compound  space group  method  first-stage gravimetric Mg uptake capacity [%]
cubic Hf3InO  Pm-3m  DFT-r2SCAN  3.6
monoclinic Mg2Pd2Si  C2/c  DFT-r2SCAN  5.6